First-principles data

| formula | symmetry | case | theory | remark | specific surface energy [J m⁻²] | expt. |
|---|---|---|---|---|---|---|
| rhombohedral yttrium oxyfluoride | - | (0001)-oriented surface, 18.8 Å film | LDA | doubtful: it includes the strain energy of another functional's geometry | 1.29 | - |
| indium(I) iodide | #63 | (010)-oriented surface, 12.5 Å film | PBE+SOC | - | 0.05 | - |
| Fe3Co | #65 | (010)-oriented surface, 7.9 Å film | PET-OMat-S (machine-learned potential) | - | 2.43 | - |
| hcp Fe | P63/mmc | (0001) surface, 5.8 Å film | LDA (VWN) | doubtful: it includes the strain energy of another functional's geometry | 3.49 | Fe (Im-3m): mean surface energy = 2.1 J/m² (generally measured just below the melting point) |
| LiGaS2 | Pmn21 | (100) surface, 17.1 Å film | LDA | doubtful: it includes the strain energy of another functional's geometry | 0.53 | - |
| RhAl3 | #221 | (111)-oriented surface, 17.7 Å film | WC | doubtful: it includes the strain energy of another functional's geometry | 0.69 | - |
| wurtzite GaSb | P63mc | (10-10) surface, 15.2 Å film | revPBE | doubtful: it includes the strain energy of another functional's geometry | 0.32 | - |
| SnGe2SeTe2 | #156 | (11-20)-oriented surface, 8.4 Å film | PBEsol | - | 0.30 | - |